Calculated properties

an N vacancy near the interface of Al2O3 on GaN(0001) (4.1 Å into the GaN from interface 1, the Ga face, (0001), of GaN against Al2O3, at a site bonded to 4 Ga) was studied in hybrid DFT (HSE06) (remark: one site in one model; this method missed its lab check), where its vertical transition level relative to the valence band maximum of GaN, q = 0 → -1 equals 3.79 eV, its reorganisation energy released in charge state -1 after vertical charge transition from 0 equals 0.77 eV, its vertical transition level relative to the valence band maximum of GaN, q = -1 → 0 equals 2.22 eV, its reorganisation energy released in charge state 0 after vertical charge transition from -1 equals 0.80 eV and its mass-weighted structural difference between the equilibrium geometries in charge states 0 and -1 equals 3.6 amu^½ Å.
Within hybrid DFT (HSE06), an N vacancy near the interface of Si3N4 on the polar faces of GaN (1.4 Å into the amorphous Si3N4 from interface 2, the N face, (000-1), of GaN against Si3N4, at a site bonded to 3 Si) (remark: one site in one model; a metastable level; not converged with the cell's size; this method missed its lab check; includes rebonding) is found to have a vertical transition level relative to the valence band maximum of GaN, q = 0 → -1 of 4.04 eV, a reorganisation energy released in charge state -1 after vertical charge transition from 0 of 1.83 eV, a vertical transition level relative to the valence band maximum of GaN, q = -1 → 0 of 0.84 eV, a reorganisation energy released in charge state 0 after vertical charge transition from -1 of 1.36 eV and a mass-weighted structural difference between the equilibrium geometries in charge states 0 and -1 of 7.0 amu^½ Å.